Relaxed structures from a DFT study of the reaction Rh(CH2CHCH2)(CO)* → Rh(CO)* + CH2CHCH2* on Al/Rh-terminated RhAl(110) precovered with 4.9 AlCl per nm²

They can include metastable forms and reference structures, such as a clean host or a free molecule. Learned potentials proposed many of the starting structures, and made any amorphous part.

A slab (Al37Cl5Rh32), relaxed in rev-vdW-DF2 with the first 32 atoms held:
74
Lattice="10.3569 0 0 -3.4523 9.7646 0 0 0 25" pbc="T T F"
Rh 0.863 1.221 6
Al 3.452 1.221 6
Rh 6.042 1.221 6
Al 8.631 1.221 6
Al 0 3.662 6
Rh 2.589 3.662 6
Al 5.178 3.662 6
Rh 7.768 3.662 6
Rh -0.863 6.103 6
Al 1.726 6.103 6
Rh 4.315 6.103 6
Al 6.905 6.103 6
Al -1.726 8.544 6
Rh 0.863 8.544 6
Al 3.452 8.544 6
Rh 6.042 8.544 6
Al 0 0 8.114
Rh 2.589 0 8.114
Al 5.178 0 8.114
Rh 7.768 0 8.114
Rh -0.863 2.441 8.114
Al 1.726 2.441 8.114
Rh 4.315 2.441 8.114
Al 6.905 2.441 8.114
Al -1.726 4.882 8.114
Rh 0.863 4.882 8.114
Al 3.452 4.882 8.114
Rh 6.042 4.882 8.114
Rh -2.589 7.324 8.114
Al 0 7.324 8.114
Rh 2.589 7.324 8.114
Al 5.179 7.324 8.114
Rh 0.874 1.218 10.223
Al 3.441 1.23 10.227
Rh 6.073 1.21 10.208
Al 8.63 1.222 10.247
Rh 7.792 3.645 10.2
Rh 2.579 3.666 10.211
Al 5.198 3.683 10.237
Rh -0.858 6.092 10.216
Al 1.723 6.087 10.23
Rh 4.284 6.132 10.212
Al 6.896 6.075 10.238
Al -1.731 8.544 10.234
Rh 0.854 8.547 10.202
Al 3.468 8.551 10.218
Rh 6.022 8.55 10.229
Al -0.004 3.667 10.251
Al 5.154 0.023 12.243
Rh 4.28 2.395 12.29
Rh 9.446 2.412 12.342
Rh 6.067 4.887 12.261
Rh -2.558 7.339 12.307
Al 0.006 7.32 12.304
Al -3.444 9.761 12.314
Al 1.666 2.479 12.423
Al 6.828 2.487 12.418
Al 3.548 4.811 12.364
Rh 0.902 4.919 12.372
Al 5.25 7.271 12.445
Rh 2.597 7.356 12.362
Rh 2.588 0.009 12.453
Al -1.727 4.884 12.511
Rh 4.302 9.726 12.487
Al 8.755 1.298 14.319
Al 1.843 5.999 14.262
Al -1.757 8.388 14.287
Al 3.627 1.338 14.377
Al 3.167 8.639 14.387
Cl 5.267 0.169 15.729
Cl 2.581 2.233 16.017
Cl 3.015 6.853 16.049
Cl 8.925 1.003 16.407
Cl -1.473 8.053 16.351
